AuCuInSn in P3m1 | PBEsol | energy of formation -0.1 eV/atom
K4NiPt in R-3m, +2% [1-100] uniaxial strain | PET-OMat-S (machine-learned potential) | volume 39 Å³/atom
wurtzite InP in P63mc, -1.6% uniaxial strain along [1-100] | PBEsol | energy relative to the unstrained cell 1.782 meV/atom | uniaxial stress, positive in tension -1.402 GPa
WGeSi in I4mm, +0.5% biaxial strain in the (001) plane | PBE | density of states within about 0.2 eV of the Fermi level 0.172 states/eV per atom | mean Fermi velocity 4.686 10⁵ m/s | energy relative to the unstrained cell 0.980 meV/atom | mean in-plane stress, positive in tension 2.154 GPa